First-principles data

r2SCAN+rVV10 run on ClF₂In₃ (R3) finished: net spin moment = 0.00 Bohr magnetons per atom
r2SCAN meta-GGA run on Ga₂Y (I4₁/amd) finished: net spin moment = 0.00 Bohr magnetons per atom
r2SCAN meta-GGA run on CdIn2GeN4 (I-42m) finished: net spin moment = 0.00 Bohr magnetons per atom
r2SCAN+rVV10 run on InAlTeO6 (P321) finished: net spin moment = 0.00 Bohr magnetons per atom
r2SCAN+rVV10 run on beta-silicon nitride finished: net spin moment = 0.00 Bohr magnetons per atom
r2SCAN meta-GGA run on Ta₃W₄Zr (Im3̄m) finished: net spin moment = 0.00 Bohr magnetons per atom
r2SCAN meta-GGA run on Be₃Ir₄Si (I4/mmm) finished: net spin moment = 0.00 Bohr magnetons per atom
r2SCAN meta-GGA run on Ga₂O₇Ti₂ (C2/m) finished: net spin moment = 0.00 Bohr magnetons per atom
r2SCAN meta-GGA run on Ca₄O₁₂PbTi₃ (P1̄) finished: net spin moment = 0.00 Bohr magnetons per atom
r2SCAN meta-GGA run on DyRu₂Si₂ (I4/mmm) (remark: 4f moments left out) finished: net spin moment = 0.00 Bohr magnetons per atom
r2SCAN meta-GGA run on Ge₂Pt₃ (Cmcm) finished: net spin moment = 0.00 Bohr magnetons per atom
r2SCAN+rVV10 run on Cr3N2 (R-3c) (remark: the magnetic order is undecided) finished: net spin moment = 0.00 Bohr magnetons per atom
r2SCAN meta-GGA run on TlCuTiTe3 (Cmcm) (remark: the magnetic order is undecided) finished: net spin moment = 0.00 Bohr magnetons per atom
r2SCAN meta-GGA run on B₅NiTa₃ (P6̄2m) finished: net spin moment = 0.00 Bohr magnetons per atom
r2SCAN meta-GGA run on WC (tungsten carbide) (R3m) finished: net spin moment = 0.00 Bohr magnetons per atom
r2SCAN meta-GGA run on Sc4VCr7B8C4 (Amm2) (remark: the magnetic order is undecided) finished: net spin moment = 0.02 Bohr magnetons per atom